DFT results

SevenNet-l3i5 (machine-learned potential) run on PdGe3P4 [#121] finished: lowest ω_opt(Γ) (< 0 if imaginary) = 55.70 cm^-1
DFT (PBEsol) run on Sn3Pb3C4Ge2 [#156], at p = 1 GPa finished: volume per atom = 20.7 A^3/atom
r2SCAN meta-GGA run on Hf2Nb2WC5 [R3m], +1.6% biaxial strain in the (0001) plane finished: unit-cell edge length a = 3.245 Å, unit-cell edge length c = 38.67 Å, ρ_calc = 11.11 g/cm³, mean nearest-neighbour distance = 2.262 Å, shortest C–X distance (X in the first shell) = 2.221 Å, longest C bond length in the first coordination shell = 2.316 Å
DFT (PBEsol) run on Rh2MnIn [#123] finished: polycrystalline longitudinal sound velocity = 5.304 km/s, aggregate shear-wave velocity V_S = 2.792 km/s, Debye characteristic temperature from elastic data = 378.4 K